Simulation summary

r2SCAN-D4//ωB97X-D3(BJ) run on gaseous Mo(OH)3, name: trihydroxomolybdenum (remark: not checked against measurements; a ground state's spin is unsure) finished: adiabatic ionization energy = 7.37 eV
PBE0-D3(BJ) run on gaseous SnCl2(NH3) finished: Sn-Cl distance (centre to ligand) = 2.421 Å, Sn-N distance (centre to ligand) = 2.376 Å, intrinsic atomic orbital charge on the central Sn = 0.71 e, Bader charge on the central Sn = 1.20 e
rev-vdW-DF2 run on scission of surface-bound CNH into surface-bound NH and a carbon adatom on the Si termination of NbSi2(10-12) (remark: this method missed its lab check) finished: activation barrier from the adsorbed reactant = 1.31 eV
ωB97X-D3(BJ) run on gaseous PH(CF3)⁺, singlet, rearranged, cation of: hydrido(trifluoromethyl)phosphorus finished: P-H distance = 1.424 Å, P-C distance = 1.851 Å
rev-vdW-DF2 run on loss of one H atom from adsorbed CH3NHCCH to the Al/Co-terminated CoAl(110) surface, leaving CH3NCCH* and H* (remark: not checked against measurements) finished: reaction energy (each species adsorbed separately) = -0.12 eV
HSE06 on r2SCAN+rVV10 geometries run on wurtzite GaN with Gd on 16.7% of the cation sites, (0001) film at +1% biaxial strain, one quasi-random Ga40Gd8N48 cell, lowest unconstrained path found for polarization reversal in 48 formula units (remark: 4f levels left out) finished: computed band gap (at the transition state) = 2.7 eV
ωB97X-D3(BJ) run on gaseous HfCp2(OMe)2⁻, doublet, anion of: bis(cyclopentadienyl)dimethoxohafnium (remark: more diffuse functions might bind the anion more; the ion is at best metastable) finished: zero-point energy = 6.772 eV
rev-vdW-DF2 run on diamond(111) with 1 ML of H (one on each surface C atom), band of the C-H stretch of CH bonded to three C (4 modes per cell) at the reacting site before the step C-H* + SiMe3(NMe2) → C-SiMe3* + HNMe2, slab model with a cell area of 0.9 nm² (remark: not checked against measurements) finished: infrared intensity (per cell, field normal to the surface) = 52 km/mol
DFT-HSE06 run on Si dangling bond with two Ge back bonds and one O back bond near the interface between a HfO2/SiO2 stack and Si0.75Ge0.25(001) strained to the Si lattice constant, 0.4 Å into the Si0.75Ge0.25 from interface 4, the lower (001) face of Si0.75Ge0.25 against SiO2, total charge +1, reaction: Si-H + H on an anion → bare Si + H2 (remark: one path at one site in one model; the reactants have a lower arrangement; this method missed its lab check) finished: energy of the initial state relative to the neutral dangling bond alone, H2 in the gas and a hole at the valence edge of Si0.75Ge0.25 = -0.39 eV
harmonic transition-state theory on rev-vdW-DF2 run on reaction Ru(dmpd)* + H* → Ru* + Hdmpd* on Ru(0001), Hdmpd: 2,4-dimethyl-1,3-pentadiene, dmpd: 2,4-dimethylpentadienyl (remark: this method missed its lab check on barriers; the saddle is only one stage's, and another may be higher; DFT didn't follow the whole path) finished: log10 of the forward rate constant in s⁻¹ (200 °C, per site at unit coverages) = -2.4, log10 of the forward rate constant in s⁻¹ (300 °C, per site at unit coverages) = 0.2, log10 of the forward rate constant in s⁻¹ (400 °C, per site at unit coverages) = 2.0, log10 of the backward rate constant in s⁻¹ (300 °C, per site at unit coverages) = 2.9
DFT-r2SCAN run on Si vacancy near the interface of nitrided SiO2 on 4H-SiC(11-20), 2.2 Å on the 4H-SiC side of interface 1 (remark: one site in one model; a metastable level in HSE06; a broken-symmetry spin state; the same calculation in HSE06 missed its lab check) finished: transition level above valence band of 4H-SiC (-1/-2) = 1.79 eV
LAK on r2SCAN geometries run on amorphous InGaZnO4, O atom (neighbours Ga at 1.96 Å (which has 3 O), Ga at 2.00 Å (5 O), Zn at 2.04 Å (4 O), In at 2.30 Å (5 O); 2.87 Å from the defect) at an O vacancy (charge +1; the missing O was bonded to 1 In, 2 Ga and 1 Zn; nearest metals Ga at 2.0 Å, In at 2.4 Å, Ga at 2.5 Å, Ga at 2.8 Å and Zn at 2.9 Å) (remark: not checked against measurements; a learned potential made the glass; it may ionize in a larger cell; this form is never the stable one in HSE06) finished: isotropic ¹⁷O hyperfine coupling = -96.0 MHz, principal ¹⁷O hyperfine value (smallest in size) = -87.0 MHz, principal ¹⁷O hyperfine value (middle in size) = -87.0 MHz, principal ¹⁷O hyperfine value (largest in size) = -115 MHz
harmonic transition-state theory on r2SCAN+rVV10//rev-vdW-DF2 run on the reaction WI3* → WI2* + I* on Si-terminated tetragonal WSi2(112) (remark: the same calculation in rev-vdW-DF2 missed its lab check on barriers) finished: log10 of the forward rate constant in s⁻¹ (200 °C) = 12.0, log10 of the forward rate constant in s⁻¹ (300 °C) = 12.0, log10 of the forward rate constant in s⁻¹ (400 °C) = 12.1, log10 of the backward rate constant in s⁻¹ (300 °C, per site at unit coverages) = 9.5
optB88-vdW//rev-vdW-DF2 run on RhCl(PF3)2 adsorbed on Rh(111) precovered with 5.7 NH per nm², 1.57 nm² cell (remark: the same calculation in rev-vdW-DF2 missed its lab check on clean surfaces; it may split as it lands) finished: change in adsorption energy from the clean surface (positive if weaker) = 0.16 eV
vdW-DF2 run on MoO2Cl2 on O-precovered Ir(111) (quarter monolayer, fcc hollows, 2×2 periodicity), associative (non-dissociative) adsorption at 0.98 nm⁻² (remark: not checked against measurements; a bond of the surface opens) finished: adsorption energy (negative if bound) = -1.39 eV
HSE06 (relaxed in HSE06) + transition-state theory with r2SCAN prefactors run on interstitial hydrogen in amorphous indium gallium oxide (In:Ga = 2:1), mean over samples (remark: a learned potential made the glass; the activation energy is too high, to judge by measurements) finished: log10 of the defect's diffusivity in cm²/s (at 100 °C, Fermi level at the conduction band minimum, with trapping at charge -1) = -18.8, log10 of the defect's diffusivity in cm²/s (at 200 °C, Fermi level at the conduction band minimum, with trapping at charge -1) = -15.1, log10 of the defect's diffusivity in cm²/s (at 300 °C, Fermi level at the conduction band minimum, with trapping at charge -1) = -12.7, log10 of the defect's diffusivity in cm²/s (at 400 °C, Fermi level at the conduction band minimum, with trapping at charge -1) = -11.0
RPBE run on ruthenium monosilicide in Pm-3m, No. 221, Cu replacing Ru (CuRu) (remark: not checked against measurements) finished: formation energy relative to that of Cu's most stable site (extreme Ru-rich limit, where a native defect costs no energy) = 1.47 eV, formation energy relative to that of Cu's most stable site (extreme Si-rich limit, where a native defect costs no energy) = 0.00 eV, formation energy relative to that of Cu's most stable site (chemical potentials midway between their two extremes) = 0.23 eV
ωB97M-V with measured sublimation enthalpies and rev-vdW-DF2's formation energy of the solid run on reaction Ti(N(CH3)2)2Cl2(g) + 3 Al(CH3)3(g) → Al3Ti(s) + 2 CH3NCH2(g) + 9/2 C2H6(g) + 2 HCl(g) (remark: this method missed its lab check) finished: reaction enthalpy at 298 K = 1.55 eV
HSE06 on r2SCAN geometries run on gallium monoarsenide in F-43m, No. 216, fully relaxed (110)[001] shear deformation (remark: on a coarse k-mesh that may miss the band edges) finished: band gap (at r2SCAN's highest stress) = 0.00 eV
PBE0-D3(BJ)//ωB97X-D3(BJ) run on reaction IrH2Cl2(g) + e⁻ → IrHCl2⁻(g) + H(g) (remark: not checked against measurements) finished: thermochemical threshold energy at 0 K = -0.13 eV
ωB97M-V//ωB97X-D3(BJ) run on the gas-phase dissociation Mo(NMe2)4⁺ → Mo(NMe2)3 + NMe2⁺ (remark: not checked against measurements; a ground state's spin is unsure; the ion is taken intact, though it has a lower isomer) finished: dissociation energy at 0 K = 6.43 eV
RPBE//r2SCAN+rVV10 run on bare Cu(100) following chlorine adsorption, 3.9 × 10¹⁴ cm⁻² Cl added, reaction 1/2 Cl2(g) → Cl(surface), in-plane supercell area: 1.01 nm2 (remark: r2SCAN+rVV10 missed its lab check) finished: mean reaction energy (from zero up to this coverage) = -1.66 eV, mean reaction energy (from 1.0 per nm² up to this coverage) = -1.67 eV
RPBE//rev-vdW-DF2 run on dissociation of adsorbed MoOI into adsorbed MoO and I on Mo(111) (remark: this method puts whole depositions too far uphill) finished: reaction energy (each species adsorbed separately) = -0.11 eV
r2SCAN with semicore states run on a-InGaZnO (In:Ga:Zn = 1:3:2), Ga atom (bonded to 4 O at 1.86 to 1.90 Å), pristine, quenched model 2 (remark: such values missed their lab check; a learned potential made the glass) finished: quadrupole coupling C_Q of ⁷¹Ga = -19.0 MHz